Calculated properties

## PbSi₄Ge₅ [Cm, no. 8], neutral Ge-site vacancy (V_Ge) (site 4 of 5), 30-atom host supercell
LDA results
D(E) averaged from about 0.4 eV below to about 0.4 eV above EF: 0.215 states/eV per atom